Simulation summary

According to r2SCAN + T-matrix and Boltzmann transport, a Pb atom occupying a Si lattice site in 4H-SiC [P6₃mc] (polytype 4H, site Si_h, charge state 0, N_def = 1E20 cm^-3) (remark: this method missed its lab check) has a mean phonon-defect scattering rate (2 THz) of 7.0 ns⁻¹, a mean phonon-defect scattering rate (3 THz) of 300 ns⁻¹, a mean phonon-defect scattering rate (4 THz) of 380 ns⁻¹, a mean phonon-defect scattering rate (6 THz) of 70 ns⁻¹, a mean phonon-defect scattering rate (8 THz) of 60 ns⁻¹ and a mean phonon-defect scattering rate (12 THz) of 73 ns⁻¹.
According to HSE06 (partly with r2SCAN force constants) + T-matrix and Boltzmann transport, a Si atom occupying an Al lattice site in Al1 N1 (charge state +1, free-carrier scattering neglected, defect concentration 1 × 10²⁰ cm⁻³) (remark: the same calculation in r2SCAN missed its lab check on dopants that give free carriers; the defect's scattering is probably a little low) has a mean phonon-defect scattering rate (2 THz) of 0.023 ns⁻¹, a mean phonon-defect scattering rate (3 THz) of 0.14 ns⁻¹, a mean phonon-defect scattering rate (4 THz) of 0.50 ns⁻¹, a mean phonon-defect scattering rate (6 THz) of 3.7 ns⁻¹, a mean phonon-defect scattering rate (8 THz) of 22 ns⁻¹ and a mean phonon-defect scattering rate (12 THz) of 21 ns⁻¹.
According to PBEsol (partly with r2SCAN force constants) + T-matrix and Boltzmann transport, a Sb atom occupying a Ga lattice site in β-Ga₂O₃ [C2/m] (octahedrally coordinated Ga site, q = +2, defect density 1e20 cm⁻³, without phonon-carrier scattering) (remark: the same calculation in r2SCAN missed its lab check on dopants that give free carriers; the defect's scattering is probably a little low; the longest shear waves are probably too slow) has a mean phonon-defect scattering rate (1 THz) of 0.19 ns⁻¹.
At the r2SCAN + T-matrix and Boltzmann transport level, a B atom occupying a Ge lattice site in zinc blende Ge₀.₅Si₀.₅ [F-43m] (ordered model, q = -1, n_def = 1×10²⁰ cm⁻³, without phonon-carrier scattering) (remark: this method missed its lab check on dopants that give free carriers; the real, disordered material conducts heat much less well) shows a mean phonon-defect scattering rate (0.5 THz) of 0.0079 ns⁻¹, a mean phonon-defect scattering rate (1 THz) of 0.13 ns⁻¹, a mean phonon-defect scattering rate (1.5 THz) of 0.68 ns⁻¹, a mean phonon-defect scattering rate (2 THz) of 2.5 ns⁻¹, a mean phonon-defect scattering rate (3 THz) of 26 ns⁻¹ and a mean phonon-defect scattering rate (4 THz) of 83 ns⁻¹.
According to r2SCAN + T-matrix and Boltzmann transport, interstitial Si in zinc-blende InP [F-43m] (charge +2, no free-carrier scattering, 1e20 defects/cm³) (remark: this method missed its lab check on dopants that give free carriers; the defect's scattering is probably a little low) has a mean phonon-defect scattering rate (0.5 THz) of 0.014 ns⁻¹, a mean phonon-defect scattering rate (1 THz) of 0.70 ns⁻¹, a mean phonon-defect scattering rate (1.5 THz) of 19 ns⁻¹, a mean phonon-defect scattering rate (2 THz) of 73 ns⁻¹ and a mean phonon-defect scattering rate (3 THz) of 140 ns⁻¹.
At the HSE06 (partly with r2SCAN force constants) + T-matrix and Boltzmann transport level, a Fe atom occupying a B lattice site in c-BN (charge state +1, free-carrier scattering neglected, defect concentration 1 × 10²⁰ cm⁻³) (remark: the same calculation in r2SCAN missed its lab check on dopants that give free carriers; the defect's scattering is probably a little low; from a small supercell, whose images affect the defect strongly) shows a mean phonon-defect scattering rate (3 THz) of 0.45 ns⁻¹, a mean phonon-defect scattering rate (4 THz) of 1.9 ns⁻¹, a mean phonon-defect scattering rate (6 THz) of 28 ns⁻¹, a mean phonon-defect scattering rate (8 THz) of 530 ns⁻¹, a mean phonon-defect scattering rate (12 THz) of 86 ns⁻¹ and a mean phonon-defect scattering rate (16 THz) of 92 ns⁻¹.
At the r2SCAN + T-matrix and Boltzmann transport level, a Ge atom occupying an In lattice site in Ga1 In1 O4 Zn1 [R3m] (ordered model, q = +1, n_def = 1×10²⁰ cm⁻³, without phonon-carrier scattering) (remark: this method missed its lab check on dopants that give free carriers; the defect's scattering is probably a little low; the real, disordered material conducts heat much less well) shows a mean phonon-defect scattering rate (0.5 THz) of 0.0076 ns⁻¹, a mean phonon-defect scattering rate (1 THz) of 0.11 ns⁻¹, a mean phonon-defect scattering rate (1.5 THz) of 0.55 ns⁻¹, a mean phonon-defect scattering rate (2 THz) of 1.4 ns⁻¹, a mean phonon-defect scattering rate (3 THz) of 33 ns⁻¹ and a mean phonon-defect scattering rate (4 THz) of 47 ns⁻¹.
According to PBEsol (partly with r2SCAN force constants) + T-matrix and Boltzmann transport, interstitial H in wurtzite ZnO [P63mc] (charge +1, no free-carrier scattering, 1e20 defects/cm³) (remark: the same calculation in r2SCAN missed its lab check on dopants that give free carriers; the defect's scattering is probably a little low; the longest shear waves are probably too slow; rough, as an atom is too loosely held to be harmonic) has a mean phonon-defect scattering rate (0.5 THz) of 0.26 ns⁻¹ and a mean phonon-defect scattering rate (1 THz) of 7.0 ns⁻¹.
At the PBEsol (partly with r2SCAN force constants) + T-matrix and Boltzmann transport level, Ga on B's site in cubic BAs [F-43m] (neutral, 1e20 defects/cm³) (remark: the same calculation in r2SCAN missed its lab check) shows a mean phonon-defect scattering rate (1.5 THz) of 0.31 ns⁻¹, a mean phonon-defect scattering rate (2 THz) of 1.3 ns⁻¹, a mean phonon-defect scattering rate (3 THz) of 44 ns⁻¹, a mean phonon-defect scattering rate (4 THz) of 91 ns⁻¹, a mean phonon-defect scattering rate (6 THz) of 46 ns⁻¹ and a mean phonon-defect scattering rate (8 THz) of 23 ns⁻¹.
According to HSE06 (partly with r2SCAN force constants) + T-matrix and Boltzmann transport, Sn on C's site in C [Fd-3m] (neutral, 1e20 defects/cm³) (remark: the same calculation in r2SCAN missed its lab check; from a small supercell, whose images affect the defect strongly) has a mean phonon-defect scattering rate (4 THz) of 8.4 ns⁻¹, a mean phonon-defect scattering rate (6 THz) of 630 ns⁻¹, a mean phonon-defect scattering rate (8 THz) of 210 ns⁻¹, a mean phonon-defect scattering rate (12 THz) of 69 ns⁻¹, a mean phonon-defect scattering rate (16 THz) of 110 ns⁻¹ and a mean phonon-defect scattering rate (24 THz) of 110 ns⁻¹.
At the HSE06 (partly with r2SCAN force constants) + T-matrix and Boltzmann transport level, Pt on Al's site in alpha-Al2O3 [R-3c] (charge +1, no free-carrier scattering, 1e20 defects/cm³) (remark: the same calculation in r2SCAN missed its lab check on dopants that give free carriers; the defect's scattering is probably a little low) shows a mean phonon-defect scattering rate (2 THz) of 4.1 ns⁻¹, a mean phonon-defect scattering rate (3 THz) of 34 ns⁻¹, a mean phonon-defect scattering rate (4 THz) of 210 ns⁻¹, a mean phonon-defect scattering rate (6 THz) of 210 ns⁻¹, a mean phonon-defect scattering rate (8 THz) of 120 ns⁻¹ and a mean phonon-defect scattering rate (12 THz) of 120 ns⁻¹.
According to HSE06 (partly with r2SCAN force constants) + T-matrix and Boltzmann transport, interstitial Zn in diamond cubic Si [Fd-3m] (neutral, 1e20 defects/cm³) (remark: the same calculation in r2SCAN missed its lab check; from a small supercell, whose images affect the defect strongly) has a mean phonon-defect scattering rate (1 THz) of 0.22 ns⁻¹, a mean phonon-defect scattering rate (1.5 THz) of 1.7 ns⁻¹, a mean phonon-defect scattering rate (2 THz) of 12 ns⁻¹, a mean phonon-defect scattering rate (3 THz) of 300 ns⁻¹, a mean phonon-defect scattering rate (4 THz) of 110 ns⁻¹ and a mean phonon-defect scattering rate (6 THz) of 120 ns⁻¹.
According to r2SCAN + T-matrix and Boltzmann transport, a Se atom occupying an As lattice site in As1 Ga1 (charge state +1, free-carrier scattering neglected, defect concentration 1 × 10²⁰ cm⁻³) (remark: this method missed its lab check on dopants that give free carriers; the defect's scattering is probably a little low) has a mean phonon-defect scattering rate (0.5 THz) of 0.0025 ns⁻¹, a mean phonon-defect scattering rate (1 THz) of 0.054 ns⁻¹, a mean phonon-defect scattering rate (1.5 THz) of 0.64 ns⁻¹, a mean phonon-defect scattering rate (2 THz) of 4.8 ns⁻¹, a mean phonon-defect scattering rate (3 THz) of 5.6 ns⁻¹ and a mean phonon-defect scattering rate (4 THz) of 4.7 ns⁻¹.
At the HSE06 (partly with r2SCAN force constants) + T-matrix and Boltzmann transport level, a Cl atom occupying a P lattice site in Ga1 P1 (charge state +2, free-carrier scattering neglected, defect concentration 1 × 10²⁰ cm⁻³) (remark: the same calculation in r2SCAN missed its lab check on dopants that give free carriers; the defect's scattering is probably a little low) shows a mean phonon-defect scattering rate (0.5 THz) of 0.032 ns⁻¹, a mean phonon-defect scattering rate (1 THz) of 0.67 ns⁻¹, a mean phonon-defect scattering rate (1.5 THz) of 6.4 ns⁻¹, a mean phonon-defect scattering rate (2 THz) of 93 ns⁻¹ and a mean phonon-defect scattering rate (3 THz) of 39 ns⁻¹.